Computed values

r2SCAN+rVV10 gives WCo2Ni2Si7 (space group R3m) (+1% biaxial strain in the (0001) plane) a N(E) within ~0.4 eV of EF of 0.312 states/eV per atom, an E(ε) − E(0) of 2.719 meV per atom and a mean in-plane stress σ∥ (positive = tensile) of 3.468 GPa.
RPBE gives NiCuIn (space group P3m1) (at 10 GPa) a N(E) within ~0.4 eV of EF of 0.472 states/eV per atom.